First-principles data

Within r2SCAN, copper manganese nitride (CuMnN) (space group P4/mmm) is found to have a B0 of 156 GPa.